With AM05, we obtain for Ta2TiSiC4 in P3m1 a density of states N(E) averaged over approximately EF ± 0.4 eV of 0.406 states/eV per atom.

Calculations on a (10-10)-oriented surface of Cu₄Zn₃Al₂ in #164 (3.6 Å film) with GGA-PBEsol yield a density of states N(E) averaged over approximately EF ± 0.2 eV of 0.476 states/eV per atom.

With rMS-RPBEl, we obtain for Re substituting for Ni in L10 NiFe in P4/mmm (25% Re) (remark: doubtful) a density of states N(E) averaged over approximately EF ± 0.4 eV of 0.880 states/eV per atom, a spin polarisation near the Fermi level of -7.50 %, a total spin moment ms of the cell of 9.762 Bohr magnetons and a max. atomic spin moment ms of 2.307 Bohr magnetons.

Calculations on Ti₃W₄ in #166 with PET-OMAD-S (machine-learned potential) yield a Voigt–Reuss–Hill shear modulus of 48.40 GPa, a Young's modulus E in the Hill approximation of 134.2 GPa, a C11 of 267.9 GPa, a C12 of 167.5 GPa, a C13 of 158.7 GPa and a C33 of 265.0 GPa.

Calculations on a (11-20)-oriented surface of ZrAuGa in #187 (8.7 Å film) with HSE yield a theoretical bandgap energy of 0.00 eV.

Calculations on neutral nitrogen on the carbon site (N_C) in VW₄CN₄ in #156 (40-atom cell, from the pure elements) with HSE (remark: doubtful: it includes the strain energy of another functional's geometry) yield a formation energy of 0.28 eV.

Calculations on ScTiGe₄ in #38 with HSE yield a theoretical bandgap energy of 0.00 eV.

Calculations on a (110)-oriented surface of TaPd in #129 (9.3 Å film) with r²SCAN yield an average nearest-neighbor distance of 2.624 Å, a vertical distance between the film's topmost and bottommost nuclei of 6.961 Å and a minimum atomic pair distance r_min of 2.618 Å.